Calculated properties

* zinc-blende BP, $\mathrm{Co_{B}}$ center: DD-RSH-CAM distance from the Co atom to its nearest neighbour, P (charge +1) 2.19 Å, displacement of the Co atom from the lattice site (charge +1) 0.01 Å, distance from the Co atom to its nearest neighbour, P (charge 0) 2.15 Å, displacement of the Co atom from the lattice site (charge 0) 0.01 Å, distance from the Co atom to its nearest neighbour, P (charge -1) 2.15 Å, displacement of the Co atom from the lattice site (charge -1) 0.00 Å
* ZB InP, $\mathrm{Co_{i}}$ center: DD-RSH-CAM distance from the Co atom to its nearest neighbour, P (charge +2) 2.47 Å, distance from the Co atom to its nearest neighbour, P (charge +1) 2.47 Å